First-principles data

compound; case; method; remark; solute binding energy relative to a substitutional site in bulk WSi2, negative if bound [eV]
W in place of Si at the WSi2(110) (tetragonal) / TiN(111) (Ti-terminated) coincidence interface; substituting on the most compressed Si site, one antisite atom per 0.71 nm², matched at 4:9 surface cells, rotated by 0.2°, TiN strained by 1.2% and 0.4%; r2SCAN; "not checked against measurements; an idealized interface, with no sites tried inside the TiN"; -1.15
substitutional Ti on W sites at the (114)[1-10] symmetric tilt grain boundary of C11b-WSi2; substituting for W 0.6 Å from the boundary plane, one solute atom per 0.82 nm²; r2SCAN; not checked against measurements; -0.77